Calculated properties

According to DFT-r2SCAN, rubidium gallium bromide (RbGaBr6) (P1, no. 1) (remark: doubtful) has an electron effective mass of 2.27 m_e. According to SevenNet-0 (machine-learned potential), AlB2-type scandium diboride (uniaxially strained by +1.5% along [0001]) has a lowest optical phonon at the zone centre (negative if imaginary) of 300.0 cm⁻¹. At the DFT-HSE06 level, ordered Co3Si0.5Ge0.5 (Fm-3m, no. 225) shows a density of states within about 0.4 eV of the Fermi level of 0.262 states/eV per atom, a spin polarisation near the Fermi level of -1.26 %, a highest zone-centre vibration of the computed cell of 334.9 cm⁻¹, a largest spin moment on one atom of 1.791 μB and an energy of mixing from Co3Ge and Co3Si in the Pm-3m structure of 5.048 meV/atom. According to DFT-PBEsol, intermetallic AgAl4 (R-3m, no. 166) has a lowest optical phonon at the zone centre (negative if imaginary) of 75.13 cm⁻¹.